Calculated properties

- KScH2As2O8 in C2/c, No. 15: r²SCAN hole effective mass at 5° from [101] 11 m_0, hole effective mass along b 19 m_0, [10−1] hole mass 29 m_0
- Bi2B8O15 in P-1: HSE06 computed E_gap 5.67 eV